DFT results

Within TASK, Ba₃YFe₂O₉ (P3̄m1) is found to have an electronic density of states near the Fermi level (within about 0.4 eV) of 0.220 states/eV per atom, an electron spin polarization in an energy window around E_F of 52.06 % and a highest spin moment of any atom of 3.342 Bohr magnetons.
Within DFT (r2SCAN), a cobalt atom occupying a nickel lattice site (CoNi) (next to 6 Pt and 3 Y) in YPtNi (P31m) (substituted fraction x = 1/9) is found to have an electronic density of states near the Fermi level (within about 0.4 eV) of 0.640 states/eV per atom, an electron spin polarization in an energy window around E_F of -9.53 %, a total magnetization of the cell of 1.674 Bohr magnetons and a highest spin moment of any atom of 1.616 Bohr magnetons.
A tungsten atom occupying a molybdenum lattice site (WMo) (site 1 of 4) in TaMo₃ (P4/mmm) (substituted fraction x = 1/24) was studied in HSE12s, where its electronic density of states near the Fermi level (within about 0.4 eV) equals 0.412 states/eV per atom.
Within r2SCAN+SOC, a neutral germanium interstitial (Geᵢ) in SrAg₂GaGe (I4mm) (25-site supercell) is found to have an electronic density of states near the Fermi level (within about 0.4 eV) of 0.318 states/eV per atom.
Within HSE06+D3(BJ), a neutral S vacancy (next to 2 Mo and 1 Zr) in Zr2WMoS8 (Pmm2) (24-atom cell) is found to have an electronic density of states near the Fermi level (within about 0.4 eV) of 0.287 states/eV per atom.
Y₂MnGa₃ (P6₃/mmc) was studied in hybrid DFT (HSE06), where its electronic density of states near the Fermi level (within about 0.4 eV) equals 0.439 states/eV per atom, its electron spin polarization in an energy window around E_F equals 16.56 % and its highest spin moment of any atom equals 4.205 Bohr magnetons.
Within optB88-vdW, Hf₂Zr₅C₃N₄ (Cm) is found to have an electronic density of states near the Fermi level (within about 0.4 eV) of 0.237 states/eV per atom.
Within optB88-vdW, an arsenic atom occupying a nitrogen lattice site (AsN) (next to 1 Hf, 4 Nb and 1 Ti) in HfTi₂NbN₄ (P4mm) (substituted fraction x = 1/16) is found to have an electronic density of states near the Fermi level (within about 0.4 eV) of 0.360 states/eV per atom.